cotunnite-type SrCl2 (space group Pnma), gap: HSE06, wavelength: 589, thickness: 500 | an independent-particle absorption spectrum (r2SCAN+rVV10, shifted to HSE06's gap) | Abbe number 48.8
Al2TeO6 (space group P-31m) | an independent-particle absorption spectrum (r2SCAN+rVV10, shifted to G0W0's gap) | Abbe number 59.9 | spread of the onset of absorption between polarisations 0.60 eV | limiting solar efficiency of a film 500 nm thick 0.0 % | absorption coefficient at 230 nm 6.27 per μm | birefringence at 230 nm 0.149 | refractive index at 230 nm 2.05
LuAlO3 (space group R3c) | r2SCAN with independent particles and HSE06's gap | Abbe number 60.3
zircon-type LuVO4 (space group I41/amd) | r2SCAN with independent particles and HSE06's gap | Abbe number 27.7
RbSn2F5 (space group Fmm2) | an independent-particle absorption spectrum (r2SCAN+rVV10, shifted to HSE06's gap) (remark: on HSE06's gap) | Abbe number 19.5 | absorption coefficient at 240 nm 42.53 per μm
Tl2TiF6 (space group P-3m1), gap: HSE06, wavelength: 225, thickness: 500 | an independent-particle absorption spectrum (r2SCAN+rVV10, shifted to HSE06's gap) | Abbe number 33.3
Th3ZrO8 (space group I-42m) | r2SCAN with independent particles and HSE06's gap | Abbe number 45.9
ThHfO4 (space group C2/c) | r2SCAN with independent particles and HSE06's gap | Abbe number 49.8